{"formula": "CH3C(CH)C(CH2)CH3 adsorbed on Ru(10-11)", "xc": "rev-vdW-DF2", "shortest bond from adsorbate C to surface Ru [Å]": 2.04, "shortest bond from adsorbate H to surface Ru [Å]": 1.98, "longest C-H bond length within the adsorbate [Å]": 1.15, "longest C-C bond length within the adsorbate [Å]": 1.51}